Calculated properties

Zr4FeCu3 in P4/mmm, (110) surface, 9.0 Å film by DFT-PBEsol -> surface energy 1.74 J/m²
tetragonal Ta₂Pt₂AlIn in P4̄m2 by DFT-r2SCAN -> transverse speed of sound in a polycrystal 2.510 km/s, elastic Debye temperature 312.0 K
tetragonal Fe₂NiAs (100) in I4/mmm, thickness t = 3.5 Å by DFT-r2SCAN -> work function 4.31 eV
monoclinic La₈PtAu₂ (110) in C2/m, thickness t = 15.0 Å by DFT-HSE06 -> density of states within about 0.2 eV of the Fermi level 0.939 states/eV per atom
tetragonal VWPd₄ (101) in P4/mmm, thickness t = 10.6 Å by r2SCAN+rVV10 (remark: doubtful: the run may have ended in a false, metastable or unconverged electronic or spin state) -> net magnetic moment 0.34 μB per atom
hexagonal Ag₂In in P6̄m2 by DFT (LDA) (remark: doubtful) -> density of states within about 0.4 eV of the Fermi level 0.255 states/eV per atom
Nb2W5C7 in P-6m2, N substituting for C (site 2 of 4), 3.57% N by DFT-PBEsol -> density of states within about 0.4 eV of the Fermi level 0.319 states/eV per atom
orthorhombic CeAu₂Ge₂ in Fmmm by DFT-PBEsol -> volume 19.9 Å³ per atom
cubic SrLa₂O₄ in Fd3̄m, Sc_La, on 1 of 8 sublattice sites by r2SCAN+D3(BJ)-ATM -> substitution energy -0.23 eV
rhombohedral La₂Rh₃Au in R3̄m, v_Rh[0], 24-atom simulation cell by OFR2 -> density of states within about 0.4 eV of the Fermi level 0.680 states/eV per atom
Pd2CuAl in I4/mmm by DFT-r2SCAN -> lattice constant a 4.028 Å, lattice constant c 6.693 Å, density 9.279 g/cm³, mean distance to the nearest neighbour 2.618 Å, shortest distance between two atoms 2.618 Å
monoclinic La₂Ni (110) in C2/m, thickness t = 7.0 Å by DFT-r2SCAN -> surface energy 0.76 J/m²
FePt2Ni in P4mm, Zn substituting for Fe, 1 in 8 by DFT-PBEsol -> density of states within about 0.4 eV of the Fermi level 1.136 states/eV per atom, spin polarisation near the Fermi level -25.66 %, net spin moment of the cell 27.67 μB, largest spin moment on one atom 2.876 μB
trigonal Ni₃Au₂CuSn₆ (112̄0) in P3̄1m, thickness t = 3.5 Å by DFT-r2SCAN -> work function 4.61 eV
monoclinic Mg₅In in C2, Zn_Mg (site 5 of 5), on 1 of 50 sublattice sites by TM -> density of states within about 0.4 eV of the Fermi level 0.409 states/eV per atom
Ca3RuO6 in R-3, S substituting for O (site 2 of 2), 1 in 24 by r2SCAN0 (remark: doubtful: the cells may be in different spin or electronic states, so their differences needn't come from the stated change) -> calculated widest gap near the Fermi level 2.186 eV, calculated gap between filled and empty levels 2.186 eV, largest spin moment on one atom 1.880 μB